Crystal & Symmetry & Theory & Remark & top zone-centre optical mode [cm⁻¹] \\
\hline
ordered Hg$_{0.25}$Zn$_{0.75}$Se & P-4m2 & DFT (PBEsol) & without LO-TO splitting & 229 \\